Simulation summary

hexagonal WTa2S4Se2 (space group P-6m2, No. 187), -4.5% biaxial strain in the (0001) plane / r2SCAN-L / mean density of states in a window of roughly ±0.2 eV centred on EF 0.533 states/eV per atom
trigonal Cu5Co7 (space group P3m1, No. 156) / DFT (PBEsol) / mean density of states in a window of roughly ±0.4 eV centred on EF 0.833 states/eV per atom / spin polarization near the Fermi level -56.51 % / maximum spin magnetic moment on a single atom 1.702 μB
monoclinic ScFeMo4 (space group C2/m, No. 12) / PET-OMat-S (machine-learned potential) / volume per atom 15.8 Å3/atom
trigonal Co2O (space group P-31m, No. 162) / MS0 / total magnetic moment per atom 1.47 Bohr magnetons per atom
Mn6FeGaO2 (space group Fm-3m), on the lattice of Mn6FeGaN2 / PBEsol+DMFT / maximum PM-phase persistent d-shell moment 1.658 μB / largest unscreened (instantaneous) d-shell local moment 2.377 μB / ratio of the quasiparticle effective mass to the band mass 2.753
half-Heusler ScAuSn (space group F-43m) / OFR2 / energy relative to the P-62m phase -183.0 meV atom⁻¹
trigonal Pt2Mg3 (space group P-3m1, No. 164) / PET-OMat-S (machine-learned potential) / bulk modulus 85 GPa
monoclinic HfZrTa4Mo2C6 (space group Pm, No. 6), +1.5% biaxial strain in the (010) plane / r2SCAN meta-GGA / maximum first-shell Ta–neighbour separation r_max 2.232 Å / strain perpendicular to the (010) plane -0.913 %
tetragonal zirconium digermanide (ZrGe2) (space group I4/mmm, No. 139) / rSCAN / mean density of states in a window of roughly ±0.2 eV centred on EF 0.920 states/eV per atom / average Fermi velocity 4.234 10⁵ m/s / energy relative to the P6222 phase 207.5 meV atom⁻¹
tetragonal Ta8Sb (space group I4/mmm, No. 139) / r2SCAN+SOC / volume per atom 18.4 Å3/atom
NiAu5In4 (space group C2/m) / HSE06 hybrid DFT / mean density of states in a window of roughly ±0.2 eV centred on EF 0.354 states/eV per atom
Sn2GeSi5 (space group Imm2) / PET-MAD-S 1.6 (machine-learned potential) / Voigt–Reuss–Hill shear modulus 37.91 GPa / Young's modulus (Voigt–Reuss–Hill average) 96.10 GPa / maximum zone-centre phonon frequency ω_max of the modelled cell 442.4 cm^-1 / relative energy E_rel (reference: Amm2 ordering) 11.71 meV atom⁻¹ / Hill-averaged Poisson ratio 0.267 / empirically estimated Vickers hardness 5.725 GPa
trigonal manganese disulphide (MnS2) (space group P-3m1, No. 164) / MVS / mean density of states in a window of roughly ±0.2 eV centred on EF 0.192 states/eV per atom / average Fermi velocity 3.448 10⁵ m/s / spin polarization near the Fermi level 91.35 % / maximum spin magnetic moment on a single atom 3.330 μB; vs measured: MnS2 (pyrite, Pa-3): ordered moment 5 μB (for Mn)
trigonal In3AlN3As (space group P3m1, No. 156) / r2SCAN meta-GGA / E_f -0.25 eV per atom
Ru2AgNiAl4 (space group P4mm) / BLYP+SOC / mean density of states in a window of roughly ±0.2 eV centred on EF 0.455 states/eV per atom
tetragonal Mn3Co (space group P-4m2, No. 115) / BEEF-vdW / mean density of states in a window of roughly ±0.4 eV centred on EF 1.170 states/eV per atom / maximum spin magnetic moment on a single atom 1.243 μB